* Al₄GaP₃As₂ (Cm), neutral As monovacancy (next to 1 Al and 3 Ga), 30-site supercell: PBEsol theoretical largest E_g near the Fermi energy 0.392 eV, theoretical occupied-unoccupied gap 0.000 eV
* Hf3Zr2N5 (R-3m): revPBE mean density of states in a window of roughly ±0.4 eV centred on E_F 0.306 states/eV per atom
* Pb₃SSe₂ (P3̄m1), (112̄0)-oriented surface, thickness t = 4.3 Å: PBE ionisation energy 4.81 eV
* Mo2SSe2Te (P21/m), sheet, 1 layer: PBE+D3(BJ) electron effective mass 0.63 m_e
* AlN, sheet: LDA ionisation energy 5.63 eV
* AgAuIn2O4 (P-6m2): PBEsol (remark: doubtful) mean density of states in a window of roughly ±0.2 eV centred on E_F 0.082 states/eV per atom
* P, Sb substituting for P in a sheet, 3.12% Sb: PBEsol theoretical largest E_g near the Fermi energy 1.668 eV, theoretical occupied-unoccupied gap 1.668 eV
* InAlSc₄N₆ (C2/m): r²SCAN directionally averaged hole effective mass (harmonic mean) 0.519 m_e, arithmetic mean of the Voigt and Reuss shear moduli 146.6 GPa, VRH Young's modulus 357.8 GPa, ΔE_mix vs. Immm Sc₂AlN₃ and Immm Sc₂InN₃ 9.709 meV/atom, polycrystalline Poisson's ratio ν (Hill average) 0.221, longitudinal wave speed c_L in a polycrystal 8.989 km/s
* Ga₄InP₃As₂ (Cm): PBEsol longitudinal wave speed c_L in a polycrystal 5.261 km/s, transverse acoustic velocity v_T in polycrystalline form 3.025 km/s, Θ_D (elastic) 356.6 K
* ZrHf₄CN₄ (Imm2): PBEsol mean density of states in a window of roughly ±0.4 eV centred on E_F 0.276 states/eV per atom, ΔE_mix vs. Immm Hf₄ZrN₅ and Immm Hf₄ZrC₅ -24.84 meV/atom
* TiS (P6̄m2), (112̄0)-oriented surface, thickness t = 9.7 Å: PBEsol mean density of states in a window of roughly ±0.2 eV centred on E_F 0.901 states/eV per atom
* fluorite-type SrF₂, Ba dopant on a Sr site, 1 in every 8 substituted: SevenNet-0+D3(BJ) (machine-learned potential) energy of substitution 0.40 eV
* Hg3Zn3Se3Te2S (P31m), Ga substituting for Zn, 1 in 9: PBE (remark: doubtful) energy of substitution 0.69 eV
* Cs₂NO₈I (I4̄m2): PBE (remark: doubtful) length of lattice vector c 15.16 Å
* Al₃AgLa (I4mm), (100)-oriented surface, thickness t = 6.6 Å: r²SCAN+SOC mean density of states in a window of roughly ±0.2 eV centred on E_F 0.493 states/eV per atom
* AlAg (P6̄m2), (112̄0)-oriented surface, thickness t = 10.2 Å: MS2 mean density of states in a window of roughly ±0.2 eV centred on E_F 0.277 states/eV per atom
* MoWSTe₃ (Pm): rev-vdW-DF2 S–neighbour distance averaged over the 3 closest atoms 2.428 Å
* WNbSi₄ (Cmmm), neutral Nb monovacancy, 36-site supercell: PBEsol mean density of states in a window of roughly ±0.4 eV centred on E_F 0.295 states/eV per atom
* NiTiZrSi₃ (Amm2), (010)-oriented surface, thickness t = 7.4 Å: PBEsol mean density of states in a window of roughly ±0.2 eV centred on E_F 0.704 states/eV per atom
* Ru₂TaSc (Fm3̄m), (110)-oriented surface, thickness t = 8.9 Å: LDA (remark: doubtful) N(E_F) 0.532 states/eV per atom
* InGaNAs (R3m): r²SCAN+D3(BJ) (remark: doubtful: it includes the strain energy of another functional's geometry) enthalpy of formation 0.13 eV atom⁻¹
* VZr₂N₃ (P3̄m1): MACE-MPA-0 (machine-learned potential) compression modulus 246 GPa
* MgZnSe2 (R3m), (11-20) surface, 8.3 Å film: r²SCAN surface energy γ 0.46 J m⁻²
* zinc-blende NbN, (110)-oriented surface, thickness t = 6.7 Å: r²SCAN mean density of states in a window of roughly ±0.2 eV centred on E_F 0.176 states/eV per atom
* C₇Si (P3m1), (112̄0)-oriented surface, thickness t = 4.0 Å: non-SCC DFTB+LJ (tight binding) surface energy γ 2.31 J m⁻²
* SiGeC2 (P-4m2), (100) surface, 7.9 Å film, hydrogen-capped: r²SCAN surface energy referenced to the bulk and molecular H₂ -0.200 J m⁻²
* CeLi₈O₆ (R3̄), neutral Li monovacancy (3-fold site), 30-site supercell: PBEsol total spin magnetic moment of the cell 0.987 μ_B, largest local spin magnetic moment μ_spin 0.108 μ_B
* GaInSc₂N₄ (Pmm2): r²SCAN (remark: doubtful) electron effective mass 0.54 m_e
* Ga₂InAs₂Sb (P3m1): PBE+D3(BJ) (remark: doubtful) mean density of states in a window of roughly ±0.4 eV centred on E_F 0.042 states/eV per atom
* SnTaSe₄ (P3̄m1), As dopant on a Se site (next to 3 Sn), 1 in every 16 substituted: PBE+D3(BJ) energy of substitution 1.27 eV
* AlGaInP₃ (Cm): PBE theoretical E_g (direct) 1.700 eV
* Ga₂Cd (P3̄m1), Al dopant on a Ga site, 1 in every 18 substituted: vdW-DF (remark: doubtful: it includes the strain energy of another functional's geometry) energy of substitution 0.09 eV